Computed values

| formula | space group | method | resistivity times mean free path along worst axis [×10⁻¹⁶ Ω m²] |
|---|---|---|---|
| Zr3RhSe | Cmcm | r²SCAN | 39.5 |
| Ta2NbRh | P4/mmm | r²SCAN | 13.4 |